* H interstitial in amorphous In-Ga-Sn-O (In:Ga:Sn = 4:1:1): DFT-r2SCAN (remark: a learned potential made the glass; not checked against measurements; some of its traps are shallow in r2SCAN, and may ionise in a larger cell) standard deviation over sites of the energy as a hydroxyl beside two trapped electrons less that as a hydride (charge -1) 0.46 eV